Simulation summary

RPBE on rescaled r²SCAN geometries gives an isolated [100] nanowire with a diameter of 1.24 nm, made of TaAs (tantalum arsenide) (space group #109) (wire stoichiometry Ta12As12, 24 atoms in the 1D unit cell) (remark: not checked against measurements; partly reconstructed from the ideal cut) an energy per atom relative to the bulk crystal at 0 K of 0.570 eV per atom and a (E − E_bulk)/A at 0 K (A the nominal surface area) of 1.60 J m⁻².
DD-PBE0 on HSE06 geometries predicts that interstitial N next to interstitial N in monoclinic HfO2 (space group P21/c) (charge +1, spin 1/2, about C1 symmetry) (remark: this charge is never the stable one) has a total hafnium spin population of 0.05 electrons, a total nitrogen spin population of 0.66 electrons and a total oxygen spin population of 0.29 electrons.
ωB97M-V//ωB97X-D3(BJ) gives electron-impact cracking of Rh(SiH3)(CO)3 gas to Rh(SiH3)(CO)2⁺ + CO + 2e⁻ (remark: not checked against measurements; far from the other functionals) a thermochemical threshold at 0 K of 8.98 eV.
rev-vdW-DF2 gives CHCHC* → CHC* + CH* on Si-terminated PtSi(011) (lattice parameters b < a < c) (remark: not checked against measurements; the surface itself rearranges) a ΔE_r (each adsorbed species calculated separately) of 0.74 eV.
HSE06 predicts that a Sb_Si center in hafnon (hafnium silicate) (remark: a charge may not be stable; this method missed its lab check on levels) has a zero-phonon line for hole capture in charge state 0 of 3.95 eV, a reorganisation energy λ for hole capture by a centre of charge 0 of 1.75 eV, an avg. phonon energy (h⁺ capture at q = 0) of 58 meV, a lower-bound estimate of the Huang–Rhys parameter S for hole trapping in charge state 0 of 30.2, a classical NMP hole-capture barrier (initial charge state 0) of 0.69 eV and a vertical emission energy for radiative hole capture by the 0 state of 2.20 eV.
LAK on r²SCAN geometries gives a Zn atom (bonded to 4 O; 3.84 Å from the defect) at an O vacancy holding one H (charge -1; as H on metal; the missing O was bonded to 4 Zn; nearest metals Zn at 1.3 Å, Zn at 1.7 Å, Zn at 1.7 Å, Zn at 2.8 Å and In at 3.3 Å) in amorphous In-Zn oxide (In:Zn = 1:3) (remark: such values missed their lab check; a learned potential made the glass; it may ionize in a larger cell; metals trap two of the electrons, and in HSE06 such forms are almost never as stable as charge +1; includes a lasting rearrangement of the glass) a nuclear quadrupole coupling constant C_Q of ⁶⁷Zn of -24.0 MHz.
ωB97X-D3(BJ) predicts that the post-reaction complex of the ligand exchange MoF5 + AlH3 → MoHF4 + AlH2F in the gas phase (doublet spin state) has a r_Al–F (bond formed during the reaction) of 1.65 Å and a MBO(Al–F) for the bond formed during the reaction of 1.11.
r2SCAN predicts that an In atom (with a share of the trapped electrons; neighbours O at 2.04, 2.11, 2.18 and 2.35 Å; nearest metal In at 2.94 Å; 2.14 Å from the defect) at an O vacancy (charge 0; the missing O was bonded to 4 In; nearest metals In at 1.9 Å, In at 2.1 Å, In at 2.2 Å, Ga at 3.3 Å and In at 3.6 Å) in amorphous In-Ga oxide (In:Ga = 1:2) (remark: a learned potential made the glass) has a change in s-orbital occupation in the atomic sphere relative to the same atom in the defect-free structure of 0.07.
harmonic transition-state theory on rev-vdW-DF2 gives dissociation of adsorbed Mo(cyclo[CCHCHCHCH]) into Mo* and cyclo[CCHCHCHCH]* on Mo(110) (remark: this method missed its lab check on barriers; the saddle has no imaginary mode on a rigid slab) a log10(k_1/s⁻¹), forward step, T = 200 °C of 10.1, a log10(k_1/s⁻¹), forward step, T = 300 °C of 10.5, a log10(k_1/s⁻¹), forward step, T = 400 °C of 10.7 and a log10 k_b (s⁻¹ per site, unit coverages) at 300 °C of 10.3.
DLPNO-CCSD(T)/CBS//B3LYP-D4 plus ωB97M-V/SMD solvation with no outer waters predicts that the reaction [MoO2(OH)2(H2O)] + C2H2O4 ⇌ [MoO2(C2O4)(H2O)2] + H2O in aqueous solution (ligand, in any protonation state: oxalate) (remark: not checked against measurements, and ωB97M-V/SMD's mean absolute error on binding constants is 8.1 log units) has a log K_eq at 25 °C of 3.9.
ωB97M(2)//PBE0-D3(BJ) predicts that the gas-phase reaction Hf(OMe)4(AsH3) → Hf(OMe)4 + AsH3 (remark: not checked against measurements) has a ΔH_diss(298 K) of the bond of 10.4 kJ mol⁻¹.
PBEsol on rescaled r²SCAN geometries (VASP) predicts that interstitial oxygen at a coherent (111) twin boundary in Al (aluminum) (space group #225) (remark: not checked against measurements) has a defect–fault interaction energy at the energetically preferred fault site, negative if attractive of -0.008 eV.
r²SCAN with a full core hole predicts that an O atom (neighbours Ga at 1.82 Å (which has 4 O), In at 2.11 Å (6 O), In at 2.34 Å (6 O)) in a-InGaZnO (In:Ga:Zn = 4:1:1) (no defects, quench #3, broadening = 1 eV, energy calibrated to expt. ZnO peak) (remark: not checked against measurements; a learned potential made the glass) has a cross section at the 1st of 3 maxima in the O K-edge NEXAFS spectrum of 0.83 Mb, a σ_peak (O K-edge, 2nd of 3 peaks) of 0.93 Mb and a maximum cross-section of the 3rd of 3 peaks in the O K-edge absorption spectrum of 0.36 Mb.
binary-encounter-Bethe (BEB) theory on Hartree-Fock orbitals with an ωB97M-V threshold gives gaseous WCl4 (name: tungsten tetrachloride) (remark: not checked against measurements; Hartree-Fock's electronic state may differ from DFT's) a 10 eV total electron ionisation (EI) cross-section of 0.242 Å², a 12 eV total electron ionisation (EI) cross-section of 0.566 Å², a 15 eV total electron ionisation (EI) cross-section of 1.70 Å², a 20 eV total electron ionisation (EI) cross-section of 5.68 Å², a 30 eV total electron ionisation (EI) cross-section of 10.9 Å² and a 50 eV total electron ionisation (EI) cross-section of 15.2 Å².
HSE06 + transition-state theory with r²SCAN prefactors gives oxygen vacancy occupied by one hydrogen atom in low-density amorphous InGaZnO4 (ρ = 5.53 g/cm³) (per-site values, averaged) (remark: a learned potential made the glass; not checked against measurements) a log10 rate constant (s⁻¹) at 100 °C for transfer of H from metal to oxygen forming OH, lowest-barrier path, charge state +1 of -0.9, a log10 rate constant (s⁻¹) at 250 °C for transfer of H from metal to oxygen forming OH, lowest-barrier path, charge state +1 of 3.1 and a log10 rate constant (s⁻¹) at 400 °C for transfer of H from metal to oxygen forming OH, lowest-barrier path, charge state +1 of 5.4.
scalar-relativistic r²SCAN predicts that an isolated neutral As–Hg atom pair (lowest electronic state found, unrestricted calculation) has a 2M_S at R = 0.9 Å of 1, a 2M_S at R = 1 Å of 1, a 2M_S at R = 1.1 Å of 1, a 2M_S at R = 1.2 Å of 1, a 2M_S at R = 1.3 Å of 1 and a 2M_S at R = 1.4 Å of 1.